Simulation summary

- orthorhombic Ca-Ir-Cu compound Ca3IrCu [Pmmn]: r2SCAN meta-GGA wavelength at the reflectance minimum 430 nm, reflectance at the dip minimum 42 %